Relaxed structures from a DFT study of these cases:
- MoCl5 adsorbed on a full inhibitor layer of aniline (bound by aniline → C6H6N* + ½ H2; 3.5 per nm²) on W(110), with half a layer of O in threefold hollows (2×1)
- the reaction MoCl5 → MoCl4* + Cl* at a full inhibitor layer of aniline (bound by aniline → C6H6N* + ½ H2; 3.5 per nm²) on W(110), with half a layer of O in threefold hollows (2×1)
- the reaction [C6H6N]* + MoCl5 → Cl* + [C6H6N]MoCl4 at a full inhibitor layer of aniline (bound by aniline → C6H6N* + ½ H2; 3.5 per nm²) on W(110), with half a layer of O in threefold hollows (2×1)
- MoCl5 adsorbed on a full inhibitor layer of aniline (bound by aniline → C6H6N* + ½ H2; 3.5 per nm²), less one molecule per cell, on W(110), with half a layer of O in threefold hollows (2×1)
- the reaction MoCl5 → MoCl4* + Cl* at a full inhibitor layer of aniline (bound by aniline → C6H6N* + ½ H2; 3.5 per nm²), less one molecule per cell, on W(110), with half a layer of O in threefold hollows (2×1)

They can include metastable forms and reference structures, such as a clean host or a free molecule. Learned potentials proposed many of the starting structures, and made any amorphous part.

A slab (C36Cl5H36MoN6O12W96, net moment 1.9 μB), relaxed in r2SCAN+rVV10 with the first 48 atoms held:
192
Lattice="13.7798 0 0 -3.9889 12.308 0 0 0 30" pbc="T T F"
W 4.714 0.513 6
W 11.604 0.513 6
W 0.363 1.538 6
W 7.253 1.538 6
W 2.901 2.564 6
W 9.791 2.564 6
W 5.439 3.59 6
W 12.329 3.59 6
W 1.088 4.615 6
W 7.978 4.615 6
W 3.626 5.641 6
W 10.516 5.641 6
W -0.725 6.667 6
W 6.165 6.667 6
W 1.813 7.692 6
W 8.703 7.692 6
W -2.538 8.718 6
W 4.351 8.718 6
W 0 9.744 6
W 6.89 9.744 6
W 2.538 10.77 6
W 9.428 10.77 6
W -1.813 11.795 6
W 5.077 11.795 6
W 0 0 8.235
W 6.89 0 8.235
W 2.538 1.026 8.235
W 9.428 1.026 8.235
W 5.077 2.051 8.235
W 11.967 2.051 8.235
W 0.725 3.077 8.235
W 7.615 3.077 8.235
W 3.264 4.103 8.235
W 10.154 4.103 8.235
W -1.088 5.128 8.235
W 5.802 5.128 8.235
W 1.45 6.154 8.235
W 8.34 6.154 8.235
W 3.989 7.18 8.235
W 10.879 7.18 8.235
W -0.363 8.205 8.235
W 6.527 8.205 8.235
W 2.176 9.231 8.235
W 9.066 9.231 8.235
W -2.176 10.257 8.235
W 4.714 10.257 8.235
W 0.363 11.282 8.235
W 7.253 11.282 8.235
W 9.762 2.561 10.445
W 9.402 10.769 10.447
W 4.712 0.518 10.483
W 11.606 0.508 10.459
W 0.362 1.522 10.486
W 7.229 1.529 10.504
W 2.887 2.559 10.484
W 5.433 3.599 10.489
W 12.321 3.594 10.469
W 1.09 4.61 10.467
W 7.975 4.62 10.459
W 3.614 5.625 10.511
W 10.509 5.633 10.481
W -0.739 6.674 10.455
W 6.139 6.672 10.453
W 1.807 7.698 10.493
W 8.688 7.697 10.485
W -2.539 8.717 10.462
W 4.35 8.713 10.471
W 0.007 9.746 10.497
W 6.879 9.738 10.485
W 2.531 10.777 10.459
W -1.834 11.799 10.476
W 5.06 11.799 10.497
W 11.84 2.155 12.575
W 1.339 6.247 12.63
W 8.224 6.272 12.612
W -2.319 10.355 12.578
W 4.607 10.36 12.629
W 2.552 1.021 12.735
W 9.451 1.018 12.675
W 5.013 2.114 12.678
W 0.752 3.053 12.745
W 7.661 3.069 12.734
W 10.066 4.135 12.716
W -1.086 5.127 12.656
W 5.821 5.106 12.676
W 10.923 7.183 12.742
W 6.443 8.229 12.743
W 2.218 9.22 12.684
W 9.084 9.228 12.675
W 0.389 11.218 12.686
W 7.299 11.281 12.741
W 13.704 0.027 12.772
W 3.155 4.156 12.764
W 4.045 7.173 12.774
W -0.449 8.191 12.77
W 2.788 12.299 12.814
O -0.935 3.417 13.813
O 9.25 7.522 13.85
O 0.61 9.563 13.85
O -1.234 11.526 13.827
O 0.92 1.35 13.923
O 7.893 1.367 13.89
O 6.052 3.462 13.879
O 4.248 5.424 13.905
O 11.119 5.428 13.861
O 2.358 7.524 13.877
O 7.499 9.551 13.876
O 5.617 11.624 13.859
N 8.789 4.009 14.426
N 1.701 4.154 14.411
H 0.995 4.917 14.446
N -1.727 7.953 14.466
N 5.203 7.998 14.466
N 8.427 12.089 14.464
H 8.123 4.756 14.648
Cl 3.793 1.775 14.748
H 11.827 0.557 14.769
H -2.22 8.789 14.79
H 4.629 8.782 14.794
H 11.099 2.719 15.085
N 2.142 12.205 15.183
H 6.374 0.887 15.269
H -2.913 11.25 15.4
H 0.669 7.267 15.518
H 7.731 7.947 15.463
C 8.723 11.333 15.649
C 9.19 3.493 15.694
C -1.474 7.192 15.662
C 5.672 7.352 15.67
H 2.134 9.6 15.654
H -0.281 3.132 15.841
C 1.762 3.789 15.82
C 10.396 2.821 15.9
C 10.012 10.924 15.98
C 3.059 11.513 16.014
H 3.812 4.356 16.106
C -0.18 6.913 16.092
H 10.215 7.025 16.082
C 7.005 7.433 16.074
H 3.708 6.685 16.187
C 2.875 10.134 16.231
H 6.657 11.328 16.217
C 0.605 3.304 16.433
C 11.216 6.816 16.444
C 4.739 6.755 16.513
C 7.659 11.022 16.497
H 8.182 0.948 16.579
C 2.9 4.024 16.584
H 7.4 4.211 16.635
Cl -0.198 10.021 16.584
C 8.349 3.71 16.786
C 4.027 12.204 16.77
Mo 0.805 12.123 16.947
C 10.223 10.184 17.144
C 10.739 2.352 17.161
H 11.674 1.817 17.291
C 0.018 6.287 17.318
C 7.389 6.93 17.312
C 3.527 9.51 17.283
Cl 5.659 2.033 17.35
H -2.546 9.899 17.404
Cl 2.701 0.528 17.48
H 3.288 8.485 17.521
H 8.425 7.015 17.617
H 1.026 6.086 17.66
C 11.42 6.182 17.66
C 7.882 10.302 17.657
C 0.583 3.09 17.802
C 5.123 6.291 17.763
C 4.689 11.556 17.793
C 2.867 3.791 17.953
C 9.165 9.87 17.98
C 8.707 3.267 18.05
C -1.067 5.925 18.104
C 4.411 10.221 18.08
C 9.902 2.582 18.246
C 6.45 6.373 18.168
H -0.325 2.729 18.27
H 10.568 5.875 18.257
H 7.048 10.053 18.299
H 4.376 5.876 18.425
H 5.402 12.108 18.393
H 3.774 3.904 18.53
C 1.707 3.348 18.572
H 8.027 3.429 18.877
H 9.34 9.304 18.887
H 4.874 9.735 18.93
Cl 1.496 11.502 19.021
H -0.904 5.436 19.057
H 6.745 6.007 19.144
H 10.174 2.228 19.233
H 1.698 3.16 19.639

A slab (C30ClH30N5O12W96), relaxed in r2SCAN+rVV10 with the first 48 atoms held:
174
Lattice="13.7798 0 0 -3.9889 12.308 0 0 0 30" pbc="T T F"
W 4.714 0.513 6
W 11.604 0.513 6
W 0.363 1.538 6
W 7.253 1.538 6
W 2.901 2.564 6
W 9.791 2.564 6
W 5.439 3.59 6
W 12.329 3.59 6
W 1.088 4.615 6
W 7.978 4.615 6
W 3.626 5.641 6
W 10.516 5.641 6
W -0.725 6.667 6
W 6.165 6.667 6
W 1.813 7.692 6
W 8.703 7.692 6
W -2.538 8.718 6
W 4.351 8.718 6
W 0 9.744 6
W 6.89 9.744 6
W 2.538 10.77 6
W 9.428 10.77 6
W -1.813 11.795 6
W 5.077 11.795 6
W 0 0 8.235
W 6.89 0 8.235
W 2.538 1.026 8.235
W 9.428 1.026 8.235
W 5.077 2.051 8.235
W 11.967 2.051 8.235
W 0.725 3.077 8.235
W 7.615 3.077 8.235
W 3.264 4.103 8.235
W 10.154 4.103 8.235
W -1.088 5.128 8.235
W 5.802 5.128 8.235
W 1.45 6.154 8.235
W 8.34 6.154 8.235
W 3.989 7.18 8.235
W 10.879 7.18 8.235
W -0.363 8.205 8.235
W 6.527 8.205 8.235
W 2.176 9.231 8.235
W 9.066 9.231 8.235
W -2.176 10.257 8.235
W 4.714 10.257 8.235
W 0.363 11.282 8.235
W 7.253 11.282 8.235
W 6.141 6.673 10.446
W 2.523 10.768 10.434
W 4.696 0.526 10.464
W 11.606 0.513 10.47
W 0.365 1.525 10.495
W 7.224 1.535 10.481
W 2.89 2.559 10.491
W 9.767 2.558 10.457
W 5.432 3.6 10.492
W 12.321 3.594 10.487
W 1.087 4.614 10.469
W 7.98 4.61 10.465
W 3.615 5.629 10.498
W 10.512 5.632 10.487
W -0.739 6.675 10.463
W 1.803 7.701 10.497
W 8.692 7.694 10.484
W -2.54 8.716 10.462
W 4.352 8.716 10.468
W 0.002 9.748 10.501
W 6.88 9.739 10.489
W 9.4 10.77 10.452
W -1.836 11.803 10.484
W 5.075 11.796 10.485
W 6.797 0.043 12.624
W 11.849 2.158 12.609
W 1.339 6.26 12.629
W 8.226 6.268 12.6
W -2.313 10.345 12.582
W 4.607 10.37 12.619
W 9.459 1.007 12.689
W 5.001 2.093 12.725
W 7.654 3.062 12.749
W 3.171 4.159 12.733
W -1.078 5.124 12.674
W 5.831 5.108 12.671
W 4.034 7.177 12.745
W 6.445 8.227 12.735
W 2.212 9.237 12.689
W 9.087 9.218 12.68
W 0.403 11.227 12.68
W 13.702 0.031 12.774
W 2.584 1.02 12.768
W 0.771 3.057 12.755
W 10.06 4.115 12.752
W 10.932 7.178 12.754
W -0.448 8.212 12.786
W 7.307 11.28 12.756
O -0.907 3.419 13.848
O -1.243 11.494 13.829
O 0.951 1.342 13.932
O 7.805 1.27 13.854
O 6.036 3.473 13.89
O 4.257 5.445 13.883
O 11.117 5.425 13.881
O 2.367 7.535 13.872
O 9.256 7.512 13.858
O 7.5 9.53 13.881
O 0.618 9.594 13.893
O 5.613 11.613 13.863
N 1.771 4.129 14.405
N 8.794 3.859 14.471
H 1.091 4.9 14.534
N -1.719 7.973 14.499
N 5.164 8.048 14.453
N 8.431 12.081 14.491
H 4.543 8.825 14.695
H 11.825 0.536 14.821
H 8.189 4.618 14.792
H -2.28 8.768 14.812
Cl 3.994 1.52 14.869
H 7.576 7.12 15.273
H 11.264 3.292 15.402
H -2.875 11.491 15.416
H 0.715 7.343 15.49
C 9.136 3.082 15.629
C 8.774 11.289 15.64
C -1.423 7.197 15.669
C 5.488 7.414 15.69
C 2.012 3.674 15.76
H 0.127 2.659 15.872
H 3.919 4.636 15.94
C 10.466 2.819 15.959
C -0.111 6.917 16.048
C 6.77 6.94 15.971
C 10.102 11.015 15.964
H 10.283 6.954 16.143
H 7.082 2.787 16.169
H 6.719 10.985 16.169
C 8.113 2.579 16.434
C 1.035 2.913 16.402
C 3.169 4.038 16.441
H 3.496 7.68 16.445
C 7.749 10.766 16.431
C 11.299 6.728 16.45
C 4.494 7.314 16.667
C 10.397 10.172 17.034
C 10.764 2.008 17.051
C 0.136 6.141 17.18
C 7.036 6.328 17.191
H 11.802 1.809 17.3
H -2.347 9.962 17.277
H 8.039 5.967 17.397
C 8.42 1.781 17.527
H 1.159 5.92 17.465
C 8.05 9.933 17.498
C 11.552 5.957 17.574
C 1.242 2.478 17.703
C 3.363 3.605 17.747
C 9.745 1.475 17.829
C 9.374 9.617 17.792
C -0.919 5.651 17.937
C 4.775 6.729 17.892
H 7.618 1.379 18.135
H 7.245 9.503 18.084
H 0.489 1.867 18.188
H 10.724 5.574 18.16
C 6.044 6.219 18.157
H 4.275 3.879 18.264
C 2.409 2.816 18.379
H 3.992 6.654 18.637
H 9.607 8.947 18.612
H 9.98 0.835 18.67
H -0.722 5.034 18.806
H 6.259 5.755 19.111
H 2.574 2.466 19.391

A slab (C30Cl5H30MoN5O12W96, net moment 2.8 μB), relaxed in r2SCAN+rVV10 with the first 48 atoms held:
179
Lattice="13.7798 0 0 -3.9889 12.308 0 0 0 25" pbc="T T F"
W 4.714 0.513 6
W 11.604 0.513 6
W 0.363 1.538 6
W 7.253 1.538 6
W 2.901 2.564 6
W 9.791 2.564 6
W 5.439 3.59 6
W 12.329 3.59 6
W 1.088 4.615 6
W 7.978 4.615 6
W 3.626 5.641 6
W 10.516 5.641 6
W -0.725 6.667 6
W 6.165 6.667 6
W 1.813 7.692 6
W 8.703 7.692 6
W -2.538 8.718 6
W 4.351 8.718 6
W 0 9.744 6
W 6.89 9.744 6
W 2.538 10.77 6
W 9.428 10.77 6
W -1.813 11.795 6
W 5.077 11.795 6
W 0 0 8.235
W 6.89 0 8.235
W 2.538 1.026 8.235
W 9.428 1.026 8.235
W 5.077 2.051 8.235
W 11.967 2.051 8.235
W 0.725 3.077 8.235
W 7.615 3.077 8.235
W 3.264 4.103 8.235
W 10.154 4.103 8.235
W -1.088 5.128 8.235
W 5.802 5.128 8.235
W 1.45 6.154 8.235
W 8.34 6.154 8.235
W 3.989 7.18 8.235
W 10.879 7.18 8.235
W -0.363 8.205 8.235
W 6.527 8.205 8.235
W 2.176 9.231 8.235
W 9.066 9.231 8.235
W -2.176 10.257 8.235
W 4.714 10.257 8.235
W 0.363 11.282 8.235
W 7.253 11.282 8.235
W 6.14 6.661 10.449
W 2.519 10.779 10.437
W 4.714 0.511 10.464
W 11.604 0.515 10.467
W 0.355 1.528 10.494
W 7.25 1.535 10.489
W 2.875 2.566 10.451
W 9.776 2.574 10.463
W 5.426 3.593 10.487
W 12.321 3.599 10.505
W 1.089 4.617 10.491
W 7.985 4.616 10.468
W 3.605 5.633 10.488
W 10.528 5.639 10.512
W -0.74 6.66 10.465
W 1.806 7.699 10.479
W 8.686 7.699 10.478
W -2.548 8.726 10.455
W 4.358 8.717 10.457
W -0.019 9.736 10.484
W 6.882 9.73 10.488
W 9.407 10.767 10.461
W -1.83 11.802 10.492
W 5.067 11.805 10.485
W 4.963 2.153 12.612
W 11.855 2.162 12.611
W 8.208 6.25 12.596
W 2.219 9.227 12.643
W 4.603 10.372 12.599
W 6.802 0.013 12.742
W 2.563 0.984 12.669
W 9.455 1.02 12.688
W 5.82 5.115 12.682
W 1.347 6.262 12.68
W 4.027 7.164 12.716
W 10.892 7.16 12.705
W -0.441 8.264 12.652
W 9.053 9.206 12.668
W -2.316 10.327 12.672
W 0.411 11.273 12.739
W 7.288 11.27 12.743
W 0.785 3.037 12.774
W 7.687 3.086 12.756
W 3.185 4.081 12.764
W 10.076 4.111 12.817
W -1.057 5.138 12.755
W 6.426 8.195 12.767
W 9.694 12.295 12.759
O 6.007 3.413 13.844
O 9.24 7.503 13.816
O 2.421 7.585 13.841
O 0.646 9.519 13.832
O 0.962 1.282 13.871
O 7.84 1.321 13.865
O -0.895 3.375 13.882
O 4.219 5.428 13.876
O 7.475 9.517 13.871
O -1.25 11.633 13.865
O 5.62 11.621 13.853
O 11.138 5.498 14.027
N 2.026 3.676 14.504
N 8.82 3.79 14.525
N 5.104 8.018 14.453
N 1.541 12.074 14.452
N 8.411 12.059 14.467
Cl -1.891 8.622 14.735
H 4.515 8.821 14.696
H 4.934 0.528 14.789
H 11.818 0.526 14.791
H 1.498 4.441 14.917
H 8.33 4.606 14.895
Cl 0.277 6.118 15.01
H 11.125 2.609 15.297
H 4.531 3.083 15.337
H 4.04 11.639 15.396
H 7.296 6.834 15.525
H -2.914 11.74 15.529
C 2.412 2.849 15.611
C 9.034 2.914 15.638
C 1.922 11.324 15.621
C 8.768 11.294 15.638
C 5.191 7.238 15.652
C 10.26 2.304 15.872
C 3.751 2.587 15.899
C 6.371 6.619 16.047
H 6.734 10.746 16.04
C 3.262 11.153 15.967
Mo 11.736 6.275 16.072
H 3.114 7.561 16.105
C 10.09 11.201 16.058
H 0.381 2.577 16.238
H -0.116 10.936 16.163
H 7.009 3.133 16.31
C 4.029 7.068 16.412
C 7.762 10.661 16.373
C 0.924 10.8 16.441
C 1.418 2.349 16.453
C 7.967 2.661 16.503
Cl 9.553 6.421 16.77
C 10.417 1.434 16.95
C 4.087 1.781 16.986
C 3.596 10.43 17.11
H 11.391 1.003 17.152
H 5.131 1.582 17.199
Cl 12.255 4.313 17.153
C 6.37 5.786 17.165
C -3.37 10.445 17.183
H 4.641 10.304 17.373
C 1.761 1.564 17.544
H 7.296 5.322 17.48
C 4.035 6.234 17.517
C 8.088 9.907 17.489
H -2.336 10.36 17.496
C 8.129 1.797 17.573
C 1.265 10.1 17.59
C 9.353 1.168 17.794
C 3.094 1.257 17.803
Cl -1.163 7.538 17.821
C 5.204 5.574 17.888
C 9.417 9.785 17.891
C 2.602 9.901 17.921
H 7.307 9.388 18.033
H 3.12 6.091 18.081
H 0.979 1.176 18.185
H 7.296 1.602 18.238
H 0.483 9.684 18.211
H 9.478 0.497 18.635
H 3.357 0.627 18.644
H 5.21 4.915 18.748
H 9.678 9.167 18.74
H 2.864 9.335 18.807

A slab (C30Cl5H30MoN5O12W96, net moment 2.8 μB), relaxed in r2SCAN+rVV10 with the first 48 atoms held:
179
Lattice="13.7798 0 0 -3.9889 12.308 0 0 0 25" pbc="T T F"
W 4.714 0.513 6
W 11.604 0.513 6
W 0.363 1.538 6
W 7.253 1.538 6
W 2.901 2.564 6
W 9.791 2.564 6
W 5.439 3.59 6
W 12.329 3.59 6
W 1.088 4.615 6
W 7.978 4.615 6
W 3.626 5.641 6
W 10.516 5.641 6
W -0.725 6.667 6
W 6.165 6.667 6
W 1.813 7.692 6
W 8.703 7.692 6
W -2.538 8.718 6
W 4.351 8.718 6
W 0 9.744 6
W 6.89 9.744 6
W 2.538 10.77 6
W 9.428 10.77 6
W -1.813 11.795 6
W 5.077 11.795 6
W 0 0 8.235
W 6.89 0 8.235
W 2.538 1.026 8.235
W 9.428 1.026 8.235
W 5.077 2.051 8.235
W 11.967 2.051 8.235
W 0.725 3.077 8.235
W 7.615 3.077 8.235
W 3.264 4.103 8.235
W 10.154 4.103 8.235
W -1.088 5.128 8.235
W 5.802 5.128 8.235
W 1.45 6.154 8.235
W 8.34 6.154 8.235
W 3.989 7.18 8.235
W 10.879 7.18 8.235
W -0.363 8.205 8.235
W 6.527 8.205 8.235
W 2.176 9.231 8.235
W 9.066 9.231 8.235
W -2.176 10.257 8.235
W 4.714 10.257 8.235
W 0.363 11.282 8.235
W 7.253 11.282 8.235
W 6.14 6.661 10.449
W 2.518 10.779 10.437
W 4.714 0.511 10.464
W 11.603 0.515 10.467
W 0.354 1.528 10.494
W 7.25 1.535 10.489
W 2.875 2.566 10.452
W 9.776 2.574 10.463
W 5.426 3.593 10.487
W 12.321 3.599 10.506
W 1.089 4.617 10.491
W 7.985 4.616 10.469
W 3.605 5.633 10.487
W 10.528 5.638 10.512
W -0.74 6.66 10.466
W 1.806 7.699 10.479
W 8.687 7.699 10.478
W -2.548 8.726 10.454
W 4.358 8.718 10.457
W -0.019 9.736 10.483
W 6.882 9.73 10.488
W 9.407 10.767 10.46
W -1.83 11.802 10.492
W 5.067 11.805 10.485
W 4.963 2.153 12.613
W 11.855 2.161 12.611
W 8.209 6.25 12.596
W 2.219 9.227 12.642
W 4.603 10.372 12.599
W 6.801 0.012 12.742
W 2.563 0.984 12.67
W 9.455 1.02 12.688
W 5.819 5.115 12.682
W 1.347 6.261 12.681
W 4.027 7.164 12.716
W 10.893 7.161 12.705
W -0.44 8.264 12.651
W 9.053 9.207 12.669
W -2.316 10.328 12.671
W 0.41 11.273 12.74
W 7.288 11.271 12.742
W 0.785 3.037 12.775
W 7.686 3.086 12.755
W 3.184 4.082 12.765
W 10.077 4.109 12.816
W -1.056 5.139 12.756
W 6.427 8.195 12.766
W 9.693 12.296 12.758
O 6.007 3.413 13.844
O 9.24 7.503 13.816
O 2.421 7.586 13.84
O 0.647 9.52 13.832
O 0.962 1.282 13.871
O 7.84 1.322 13.866
O -0.895 3.374 13.882
O 4.22 5.429 13.877
O 7.475 9.518 13.87
O -1.25 11.633 13.865
O 5.619 11.621 13.852
O 11.137 5.496 14.025
N 2.027 3.673 14.505
N 8.818 3.793 14.523
N 5.102 8.023 14.45
N 1.54 12.074 14.452
N 8.41 12.06 14.467
Cl -1.891 8.617 14.733
H 4.513 8.826 14.689
H 4.934 0.529 14.79
H 11.818 0.528 14.79
H 1.499 4.438 14.919
H 8.33 4.612 14.889
Cl 0.288 6.119 15.012
H 11.112 2.592 15.298
H 4.532 3.081 15.336
H 4.04 11.674 15.403
H 7.295 6.848 15.533
H -2.916 11.72 15.528
C 2.413 2.844 15.61
C 9.025 2.923 15.641
C 1.927 11.327 15.621
C 8.762 11.293 15.638
C 5.189 7.25 15.654
C 10.245 2.301 15.879
C 3.753 2.582 15.897
H 6.723 10.763 16.039
C 3.268 11.177 15.973
Mo 11.741 6.268 16.07
C 6.369 6.637 16.057
H 3.111 7.573 16.101
C 10.084 11.188 16.057
H 0.383 2.568 16.237
H -0.106 10.907 16.156
H 7.005 3.173 16.317
C 1.421 2.34 16.45
C 4.026 7.085 16.413
C 7.75 10.669 16.373
C 0.934 10.787 16.438
C 7.957 2.69 16.512
Cl 9.557 6.405 16.77
C 10.395 1.44 16.964
C 4.09 1.771 16.98
C 3.609 10.459 17.117
H 11.365 1 17.168
H 5.134 1.572 17.192
Cl 12.258 4.305 17.153
C 6.369 5.816 17.183
C 10.396 10.43 17.183
H 4.655 10.351 17.384
C 1.764 1.55 17.537
H 7.295 5.356 17.503
C 4.033 6.263 17.527
C 8.069 9.914 17.49
H -2.351 10.335 17.496
C 8.113 1.836 17.59
C 1.282 10.093 17.588
C 3.098 1.242 17.794
C 9.331 1.196 17.815
Cl -1.167 7.539 17.819
C 5.203 5.609 17.907
C 9.397 9.78 17.891
C 2.621 9.915 17.924
H 7.284 9.403 18.035
H 3.117 6.124 18.092
H 0.983 1.158 18.177
H 0.504 9.666 18.206
H 7.28 1.659 18.261
H 3.361 0.609 18.632
H 9.451 0.533 18.663
H 9.652 9.161 18.742
H 5.209 4.961 18.775
H 2.888 9.355 18.812

A slab (C30Cl5H30MoN5O12W96, net moment 2.2 μB), relaxed in r2SCAN+rVV10 with the first 48 atoms held:
179
Lattice="13.7798 0 0 -3.9889 12.308 0 0 0 25" pbc="T T F"
W 4.714 0.513 6
W 11.604 0.513 6
W 0.363 1.538 6
W 7.253 1.538 6
W 2.901 2.564 6
W 9.791 2.564 6
W 5.439 3.59 6
W 12.329 3.59 6
W 1.088 4.615 6
W 7.978 4.615 6
W 3.626 5.641 6
W 10.516 5.641 6
W -0.725 6.667 6
W 6.165 6.667 6
W 1.813 7.692 6
W 8.703 7.692 6
W -2.538 8.718 6
W 4.351 8.718 6
W 0 9.744 6
W 6.89 9.744 6
W 2.538 10.77 6
W 9.428 10.77 6
W -1.813 11.795 6
W 5.077 11.795 6
W 0 0 8.235
W 6.89 0 8.235
W 2.538 1.026 8.235
W 9.428 1.026 8.235
W 5.077 2.051 8.235
W 11.967 2.051 8.235
W 0.725 3.077 8.235
W 7.615 3.077 8.235
W 3.264 4.103 8.235
W 10.154 4.103 8.235
W -1.088 5.128 8.235
W 5.802 5.128 8.235
W 1.45 6.154 8.235
W 8.34 6.154 8.235
W 3.989 7.18 8.235
W 10.879 7.18 8.235
W -0.363 8.205 8.235
W 6.527 8.205 8.235
W 2.176 9.231 8.235
W 9.066 9.231 8.235
W -2.176 10.257 8.235
W 4.714 10.257 8.235
W 0.363 11.282 8.235
W 7.253 11.282 8.235
W -2.55 8.724 10.442
W 2.517 10.774 10.447
W 4.716 0.509 10.464
W 11.602 0.509 10.459
W 0.354 1.529 10.494
W 7.248 1.534 10.485
W 2.875 2.564 10.459
W 9.774 2.574 10.456
W 5.427 3.594 10.488
W 12.32 3.595 10.493
W 1.085 4.617 10.499
W 7.984 4.621 10.47
W 3.604 5.638 10.496
W 10.529 5.645 10.51
W -0.734 6.661 10.467
W 6.138 6.665 10.451
W 1.814 7.696 10.492
W 8.685 7.703 10.482
W 4.354 8.717 10.465
W -0.012 9.735 10.475
W 6.883 9.731 10.483
W 9.408 10.77 10.458
W -1.826 11.799 10.488
W 5.065 11.801 10.484
W 4.97 2.15 12.613
W 11.856 2.154 12.589
W 8.205 6.256 12.602
W -0.47 8.292 12.636
W -2.284 10.329 12.641
W 4.604 10.366 12.61
W 6.805 0.016 12.742
W 2.567 0.983 12.676
W 9.454 1.017 12.676
W 7.681 3.075 12.749
W 5.826 5.11 12.681
W 1.362 6.265 12.692
W 4.042 7.166 12.747
W 10.919 7.172 12.698
W 2.221 9.215 12.67
W 9.092 9.215 12.68
W 0.417 11.269 12.746
W 7.291 11.264 12.734
W 13.683 0.004 12.751
W 0.782 3.036 12.777
W 3.19 4.084 12.76
W 10.083 4.112 12.795
W -1.05 5.153 12.767
W 6.443 8.219 12.751
O 9.282 7.503 13.825
O 0.61 9.51 13.842
O 0.971 1.28 13.881
O 7.857 1.322 13.874
O -0.913 3.344 13.878
O 6.008 3.41 13.852
O 4.239 5.418 13.887
O 11.07 5.509 13.895
O 2.412 7.569 13.878
O 7.504 9.529 13.881
O -1.263 11.603 13.862
O 5.626 11.623 13.851
N 8.384 12.112 14.441
N 2.038 3.676 14.499
N 8.811 3.836 14.506
N 5.181 7.979 14.467
N 1.547 12.073 14.462
H 11.779 0.59 14.717
H 4.937 0.526 14.792
H 8.253 4.622 14.847
H 4.571 8.732 14.794
H 1.535 4.465 14.897
Cl 0.11 5.912 14.957
H 11.211 2.923 15.348
H 4.515 3.005 15.352
H 7.665 7.42 15.387
Cl -1.76 8.478 15.422
H 4.035 11.501 15.355
C 2.39 2.874 15.632
C 9.084 3.004 15.64
C 5.537 7.201 15.623
C 1.911 11.316 15.626
H -2.977 11.768 15.581
C 8.687 11.406 15.659
C 10.37 2.546 15.918
C 3.716 2.571 15.939
C 6.869 6.939 15.94
C 3.243 11.056 15.942
H 6.624 10.952 16.019
C 9.99 11.31 16.131
H 0.344 2.7 16.25
H 3.485 6.907 16.185
H -0.134 11.068 16.222
H 7.032 3.002 16.256
C 4.519 6.692 16.432
C 7.634 10.864 16.401
C 1.373 2.451 16.49
C 8.03 2.639 16.479
C 0.9 10.859 16.474
C 10.592 1.696 17
C 7.178 6.119 17.025
C 4.014 1.806 17.065
Mo -0.944 7.012 17.055
C 3.558 10.298 17.068
H 11.599 1.36 17.22
H 5.049 1.576 17.296
Cl 11.53 5.199 17.261
H 8.218 5.928 17.269
H 4.598 10.101 17.304
C 10.239 10.663 17.338
C 4.834 5.881 17.512
C 1.678 1.701 17.616
C 8.257 1.792 17.553
C 1.223 10.13 17.609
C 7.892 10.216 17.598
H -2.524 10.59 17.703
C 9.536 1.304 17.81
C 6.162 5.576 17.802
C 2.998 1.359 17.899
C 2.552 9.827 17.899
Cl 1.109 6.585 17.951
H 4.034 5.471 18.118
C 9.199 10.109 18.069
H 7.43 1.497 18.188
H 7.075 9.78 18.161
H 0.88 1.366 18.267
H 0.434 9.784 18.267
H 9.709 0.635 18.644
H 6.404 4.932 18.639
H 3.232 0.762 18.772
H 2.794 9.235 18.772
Cl -1.746 8.123 18.896
H 9.406 9.591 18.997
